initially bare Si(100), with buckled dimers (p(2×2)), then modified (added Br: 1.7 per nm²), recoil ejection of Br from the surface, kick along the outward normal to the Br atom, which has 1 Br-Si bond to the surface and is outermost, 1.18 nm² cell at 0 K by r2SCAN (remark: this method missed its lab check on differences between elements' cohesive energies) → frozen-atom removal energy (to take neutral Br far away with every atom frozen) 3.64 eV
hydroxylated monoclinic HfO2(001), with 7.6 bridging OH per nm², then modified (OH replaced by Br: 3.8 per nm²), recoil ejection of HfBr from the surface, kick along the outward normal to the group HfBr as a whole with ligands that it shared with its neighbours, which has 5 Hf-O and 1 Br-Hf bonds to the surface and whose Hf lies 2.60 Å below the highest atom, 1.06 nm² cell at 0 K by r2SCAN+rVV10 on r2SCAN geometries (remark: not checked against measurements) → frozen-atom removal energy (to take neutral HfBr far away with every atom frozen) 21.66 eV
a-Al2O3 with F (reconstructed), recoil ejection of F from the surface, T = 0 K, cell area A = 1.11 nm², outward recoil ⊥ surface, outermost F bound to 1 surface Al by RPBE on r2SCAN geometries (remark: not checked against measurements; a learned potential made the glass) → frozen-atom removal energy (to take neutral F far away with every atom frozen) 6.77 eV